{"compound": "MgYZn2Al", "space_group": "I-4m2, No. 119", "method": "DFT (r2SCAN)", "E_form [eV atom⁻¹]": -0.36}
{"compound": "Sn2GeSi", "space_group": "Fmm2", "method": "PET-MAD-S 1.6 (machine-learned potential)", "E_form [eV atom⁻¹]": 0.22}
{"compound": "CuGa2Te4", "space_group": "P-42m, No. 111", "method": "BLYP", "remark": "doubtful: it includes the strain energy of another functional's geometry", "E_form [eV atom⁻¹]": -0.24}
{"compound": "CdGa2SiAs4", "space_group": "I-42m, No. 121", "method": "DFT (LDA)", "E_form [eV atom⁻¹]": -0.21}
{"compound": "Pb3Ga3Ge2SbO14", "space_group": "P321, No. 150", "method": "hybrid DFT (HSE06)", "E_form [eV atom⁻¹]": -1.64}
{"compound": "lithium hexafluorotantalate", "space_group": "C2/m, No. 12", "method": "DFT (PBEsol)", "E_form [eV atom⁻¹]": -3.25}
{"compound": "NiAg3", "space_group": "Pm-3m, No. 221", "method": "DFT (r2SCAN)", "E_form [eV atom⁻¹]": 0.22}
{"compound": "SrInZn2Ga", "space_group": "Imm2, No. 44", "method": "r2SCAN+SOC", "E_form [eV atom⁻¹]": -0.39}
{"compound": "CaRu2Ge2", "space_group": "I4/mmm, No. 139", "method": "DFT (LDA)", "E_form [eV atom⁻¹]": -0.53}
{"compound": "Lu2In2GaN5", "space_group": "R-3m", "method": "r2SCAN+D3(BJ)", "E_form [eV atom⁻¹]": -0.86}
{"compound": "Ta4Ti2C3", "space_group": "P31m, No. 157", "method": "DFT (PBEsol)", "E_form [eV atom⁻¹]": -0.66}
{"compound": "Sr2GaPO6", "space_group": "Fm-3m", "method": "DFT (r2SCAN)", "E_form [eV atom⁻¹]": -2.57}
{"compound": "BaCaCdS3", "space_group": "Cmcm, No. 63", "method": "SevenNet-l3i5 (machine-learned potential)", "E_form [eV atom⁻¹]": -1.59}
{"compound": "CrGa4", "space_group": "Im-3m, No. 229", "method": "SCAN", "E_form [eV atom⁻¹]": -0.12}
{"compound": "LaCuSnS3", "space_group": "P2_1/m, No. 11", "method": "PET-OMAD-S (machine-learned potential)", "E_form [eV atom⁻¹]": -1.08}
{"compound": "AgBaAs", "space_group": "P-6m2, No. 187", "method": "DFT (PBEsol)", "E_form [eV atom⁻¹]": -0.79}